DFT results

1. bare GaP(110) surface, neutral Bi atom on P's site, surface supercell of 1.25 nm²: r2SCAN+rVV10 average Bi–host bond length in the topmost atomic layer 2.69 Å, average bismuth–host bond length (bismuth in the second atomic layer) 2.63 Å, average bond length between Bi in the third atomic layer and its host neighbors 2.62 Å, fourth-layer mean Bi–host bond length 2.60 Å, mean distance from bismuth in the sixth atomic layer to its bonded host neighbours 2.59 Å